Compound	Case	Method	Remark	ΔG of reaction (25 °C) [kJ/mol]
formation of [B(OH)2(OOH)2]⁻ and H2O from [B(OH)3(OOH)]⁻ and H2O2 in aqueous solution	1 M undissociated species in pure water, implicit solvent only	ωB97M-V/C-PCM//B3LYP-D4	checked against only a few measurements	-12.3
aq. reaction forming Si(OH)3(NH2) plus SiF(OH)3 from HF plus Si(OH)3(NHSi(OH)3)	1 M undissociated species in pure water, implicit solvent only	ωB97M-V/C-PCM//B3LYP-D4	checked against only a few measurements	-75.8
the aqueous reaction H2O2 + GeH2(SiH3)2 → H2O + GeH2(SiH3)(OSiH3)	undissociated molecules at 1 mol/L in pure water, no explicit solvent	ωB97M-V/C-PCM//B3LYP-D4	checked against only a few measurements	-416.4
reaction B(NH2)2(NHB(OH)2) + H2O = B(NH2)3 + B(OH)3 (aqueous, as written)	1 M undissociated species in pure water, implicit solvent only	r2SCAN-D4/SMD//B3LYP-D4	checked against only a few measurements	-37.8
aq. reaction forming Ge(OH)3(OOH) plus Ge(OH)3(NH2) from H2O2 plus Ge(OH)3(NHGe(OH)3)	1 M undissociated species in pure water, implicit solvent only	ωB97M-V/C-PCM//B3LYP-D4	checked against only a few measurements	-2.6
formation of [Si(OH)3(OSiH2BH3)]⁻ and CH3COOH from [Si(OH)3(SiH2BH3)]⁻ and CH3C(O)OOH in aqueous solution	1 M undissociated species in pure water, implicit solvent only	PBE0-D3(BJ)/SMD//B3LYP-D4	checked against only a few measurements	-522.7
exchange reaction B(OH)2(OB(OH)2) + H3PO4 → P(O)(OH)2(OB(OH)2) + B(OH)3 in aqueous medium	1 M undissociated species in pure water, implicit solvent only	PBE0-D3(BJ)/SMD//B3LYP-D4	checked against only a few measurements	-1.0
the aqueous reaction H2O + Si(OH)3(AsH2) → Si(OH)4 + AsH3	undissociated molecules at 1 mol/L in pure water, no explicit solvent	LC-ωPBE-D3(BJ)/SMD//B3LYP-D4	checked against only a few measurements	-84.3